At the WC level, rutile FeF2 [P42/mnm] (remark: not the ground state) shows a largest single-site spin moment (m_max) of 3.539 μB. When it is measured, the ordered moment is 4 μB (for Fe, 23 K).
At the GW (G0W0@PBE) level, CsO3Br [R3m] shows a theoretical direct band gap of 6.427 eV.
At the LDA level, AlZn [R-3m] ((0001) plane strained biaxially by +3%) shows a volume per atom of 15.1 A^3/atom.
At the LDA level, HfV2TaN4 [P3m1] shows a theoretical energy band gap of 0.00 eV.